First-principles data

With r2SCAN+rVV10, we obtain for Ag2MoO4(110) (Fd-3m) on top of BAs(110) (F-43m) a W_sep of 1.53 J m-2, a shortest distance across the interface of 1.41 Å and an interface dipole of 0.327 eV.
Calculations on P21/m PbTi3O7(100) on Fm-3m MgS(100) with r2SCAN+rVV10 with HSE06 band edges yield a valence band offset (PbTi3O7 relative to MgS) of -0.825 eV and a conduction band offset (PbTi3O7 relative to MgS) of -1.37 eV.
With HSE06 with spin–orbit coupling, we obtain for the Si0.75Ge0.15625Sn0.09375–SiGe (12.5% Ge) heterointerface grown on Si0.875Sn0.125(001) a conduction band offset (Si0.875Ge0.125 relative to Si0.75Ge0.15625Sn0.09375) of -0.227 eV, a valence band offset (Si0.75Ge0.15625Sn0.09375 relative to Si0.875Ge0.125) of 0.149 eV and a computed band gap Eg of Si0.875Ge0.125 of 0.746 eV.
With r2SCAN+rVV10, we obtain for TaSe3(10-1) (P2_1/m) on top of LuPO4(100) (I4_1/amd) a shortest distance across the interface of 3.04 Å and an interface dipole of -0.291 eV.
With r2SCAN+rVV10 with HSE06 band edges, we obtain for P42/mnm RuO2(110) on Fm-3m MgO(100) (remark: this method failed a lab check: a barrier's change between two metals on one substrate) an n-type Schottky barrier height of 4.60 eV and a p-type Schottky barrier height of 2.09 eV.
With r2SCAN+rVV10, we obtain for a bilayer with GeBi2Te4 on top of PtSTe a binding energy Eb of 14.9 meV/Å², a vertical distance between the layers of 3.70 Å and an interface dipole of 0.0861 eV.
Calculations on Na(110) (Im-3m) on top of FeBO3(10-14) (R-3c) with r2SCAN+rVV10 yield a shortest distance across the interface of 2.15 Å and an interface dipole of -2.86 eV.
Calculations on the GaSb(110)–TiSi interface with r2SCAN with HSE06 band edges (remark: this method failed a lab check: a barrier's change between two contacts on one III–V crystal; this method failed a lab check: a barrier's change between two nitrides or other such compounds on Si or Ge) yield an n-type Schottky barrier height of 0.383 eV and a p-type Schottky barrier height of 0.154 eV.